Simulation summary

When substitutional Si_Hf defect at the (010) 180° domain wall of Pca2_1 HfO2 (tetragonal pattern conserved, polar layers in registry, ε_biax = -2% perpendicular to the polar axis, q = 0, defect at (0, 0, 0) in fractional coordinates of the non-polar parent cell, 52 Å² of wall per defect) is calculated with PBEsol on r²SCAN+rVV10 geometries (remark: not checked against measurements), the abs(ΔE) between the two domains is 0.001 eV.

When La substituting for Hf paired with an O vacancy at the 180° domain wall on (100) in polar orthorhombic (Pca2₁) HfO2 (tetragonal mode flipped across the wall, polar layers aligned, charge state +1, fractional positions (0, 0, 0) and (-0.25, -0.25, 0.25) in the non-polar parent cell, O site of coordination 3, 1 defect per 51 Å² of wall) is calculated with r²SCAN+rVV10 (remark: not checked against measurements; uncorrected for its images' field, which can attract the wall), the abs(ΔE) between the two domains is 0.000 eV.